crystal  symmetry  theory  B0 [GPa]
triclinic TlSr2LaHf2Zr2O12  No. 1  r²SCAN  167